Calculated properties

According to r²SCAN, VTi2B3 (space group Cmcm) has a compression modulus of 235 GPa.
According to r²SCAN+rVV10, In4SrBaI8 (space group I-4) has a compression modulus of 21 GPa.
At the r²SCAN+U level, FeGa2P3O12 (space group Cmcm) shows a compression modulus of 119 GPa.
At the r²SCAN level, Y5SrP2S4 (space group P6_3/mmc) shows a compression modulus of 85 GPa.